Computed values

Crystal & Symmetry & Case & Functional & Remark & Binding energy to the step (from its best terrace site to its best step site, positive if it gathers at steps) [eV] & Change in the step energy per length (on moving the Ge from the terrace to the step) [meV/Å] & Log10 of the ratio of its best step site's occupancy to its best terrace site's (dilute Boltzmann estimate at 25 °C) & Log10 of the ratio of its best step site's occupancy to its best terrace site's (dilute Boltzmann estimate at 200 °C) & Log10 of the ratio of its best step site's occupancy to its best terrace site's (dilute Boltzmann estimate at 400 °C) \\
\hline
cubic Mo & Im$\bar{3}$m, No. 229 & Ge solute atom at the (110) surface, (5 4 $\bar{1}$) vicinal without reconstruction, 11.5 Å wide terraces separated by steps running along [1$\bar{1}$1], Ge–Ge spacing 8.1 Å parallel to the steps & RPBE on rescaled PBEsol geometries & the same calculation in r2SCAN+rVV10 missed its lab check & 0.30 & -36 & 5.1 & 3.2 & 2.2 \\